F5 Na1 Pu1 [P-1] by r2SCAN+U → magnetisation μ$_{0M}$ 0.48 T
YTi6Ge4 [R-3m] by r²SCAN → magnetisation μ$_{0M}$ 0.37 T, spin polarisation P(E$_{F}$) -37 %